Simulation summary

When a (11-20) slab of Au1 Cu1 Si2 Y2 (P-6m2) (4.2 Å film) is calculated with SOGGA (remark: doubtful: it includes the strain energy of another functional's geometry), the surface formation energy is 1.59 J/m².

When a (110) slab of Rh1 Ti3 Zn2 (P4mm) (8.8 Å film) is calculated with BLYP (remark: doubtful: it includes the strain energy of another functional's geometry), the surface formation energy is 1.47 J/m².

When a (110) slab of Co1 Ni1 Pt2 (Pmm2) (8.6 Å film) is calculated with r2SCAN+rVV10 (remark: doubtful: it includes the strain energy of another functional's geometry), the surface formation energy is 2.13 J/m².

When a (100) slab of Ag1 Ge1 In1 O4 (I-4) (10.8 Å film) is calculated with SOGGA (remark: doubtful: it includes the strain energy of another functional's geometry), the surface formation energy is 0.70 J/m².

When a (010) slab of Li1 Se2 Tl1 Zn1 (C2/m) (6.2 Å film) is calculated with PET-MAD-S 1.6 (machine-learned potential), the surface formation energy is 0.39 J/m².

When a (11-20) slab of Co4 Cu2 Ni1 (R3m) (3.7 Å film) is calculated with DFT (PBEsol), the surface formation energy is 2.58 J/m².

When a (010) slab of Pd1 S1 Sn1 (Pca21) (18.3 Å film) is calculated with DFT (PBEsol), the surface formation energy is 1.07 J/m².

We ran r2SCAN+rVV10 on a (110) slab of Ag1 Al3 Ni2 (P4/mmm) (6.1 Å film) and found that its surface formation energy is 1.68 J/m².

When the (100) surface of SrCoRuGe2 (I-4m2) (4.1 Å film) is calculated with PET-OMat-S (machine-learned potential), the surface formation energy is 1.25 J/m².

We ran HSE12+SOC on the (100) surface of CaAu2Si2 (I4/mmm) (10.8 Å film) (remark: doubtful: it includes the strain energy of another functional's geometry) and found that its surface formation energy is 1.03 J/m².

We ran BEEF-vdW on a (10-10) slab of Mg1 N1 Y3 (R-3c) (3.9 Å film) (remark: doubtful: it includes the strain energy of another functional's geometry) and found that its surface formation energy is 1.10 J/m².

When the (110) surface of AgCuAl3 (I4mm) (7.9 Å film) is calculated with EAM (force field), the surface formation energy is 1.12 J/m².

When the (311) surface of CrIr3 (Pm-3m) (6.8 Å film) is calculated with PET-OMat-S (machine-learned potential), the surface formation energy is 2.96 J/m².

When a (11-20) slab of La1 O6 Pt1 Sb1 (P312) (5.3 Å film) is calculated with r2SCAN meta-GGA, the surface formation energy is 1.43 J/m².

When a (10-11) slab of Fe6 V7 (R-3m) (11.9 Å film) is calculated with DFT (PBEsol) (remark: doubtful), the surface formation energy is 3.28 J/m².

We ran PET-OMat-S (machine-learned potential) on a (100) slab of Cu1 P1 Si1 Zr1 (P4/nmm) (5.3 Å film) and found that its surface formation energy is 1.77 J/m².

We ran r2SCAN meta-GGA on a (10-10) slab of F6 Li2 Nb1 (P-31m) (8.6 Å film) and found that its surface formation energy is 0.36 J/m².

We ran HSE06 hybrid DFT on a (0001) slab of Rh3 V1 (P63/mmc) (8.5 Å film) (remark: doubtful: it includes the strain energy of another functional's geometry) and found that its surface formation energy is 2.58 J/m².

We ran PBEsol+D3(BJ) on a (11-20) slab of H6 K2 Si1 (P-3m1) (10.6 Å film) (remark: doubtful: it includes the strain energy of another functional's geometry) and found that its surface formation energy is 0.57 J/m².

We ran DFT (PBEsol) on a (11-20) slab of Al1 C1 Cr1 Zr1 (P-6m2) (6.1 Å film) and found that its surface formation energy is 2.06 J/m².

We ran PBEsol+D3(BJ) on a (010) slab of Bi1 Ga1 Se3 (P21/m) (15.6 Å film) (remark: doubtful: it includes the strain energy of another functional's geometry) and found that its surface formation energy is 0.35 J/m².

We ran DFT (PBEsol) on a (11-20) slab of As2 La2 Rh1 (P63/mmc) (6.4 Å film) and found that its surface formation energy is 1.27 J/m².

When the (110) surface of BaSrAl2 (Cmcm) (4.4 Å film) is calculated with r2SCAN meta-GGA, the surface formation energy is 0.62 J/m².

We ran HSE06 hybrid DFT on the (010) surface of Ti6TaIn5 (Cmmm) (13.1 Å film) (remark: doubtful: it includes the strain energy of another functional's geometry) and found that its surface formation energy is 1.39 J/m².

We ran DFT (PBEsol) on a (001) slab of Ca1 Ga2 Pt1 (Cmcm) (13.8 Å film) and found that its surface formation energy is 1.22 J/m².

When a (100) slab of Ga2 Rh2 Sr1 (I4/mmm) (8.6 Å film) is calculated with r2SCAN meta-GGA, the surface formation energy is 1.43 J/m².

We ran DFT (PBEsol) on a (110) slab of Au1 Ga2 La1 Pt1 (P4/nmm) (6.6 Å film) and found that its surface formation energy is 1.26 J/m².

We ran MACE-MPA-0 (machine-learned potential) on a (101) slab of In3 O2 Y6 (I4/mmm) (9.1 Å film) and found that its surface formation energy is 0.74 J/m².

We ran LDA (VWN) on a (10-11) slab of Ga2 In1 La4 (R-3m) (13.4 Å film) (remark: doubtful: it includes the strain energy of another functional's geometry) and found that its surface formation energy is 0.99 J/m².

When a (11-20) slab of Cu1 Pt2 Sc4 Zn1 (R-3m) (9.2 Å film) is calculated with HISS (remark: doubtful: it includes the strain energy of another functional's geometry), the surface formation energy is 1.38 J/m².

When a (100) slab of Sb1 Sc1 Y1 (P4/nmm) (6.4 Å film) is calculated with r2SCAN meta-GGA, the surface formation energy is 1.23 J/m².

When a (10-10) slab of As1 S2 Sc3 (P-3m1) (6.4 Å film) is calculated with DFT-LDA (remark: doubtful: it includes the strain energy of another functional's geometry), the surface formation energy is 1.58 J/m².